| compound | system | method | remark | ΔEr averaged over coverage from 0 to this value [eV] |
|---|---|---|---|---|
| initially clean GaAs(110) after adsorption of 5.9 Cl atoms per nm² | reaction Cl(g) → Cl(surface), A = 1.35 nm² per surface cell | rev-vdW-DF2//r2SCAN+rVV10 | r2SCAN+rVV10 missed its lab check on metals; a rebuilt layer, which a real surface needn't reach | -3.25 |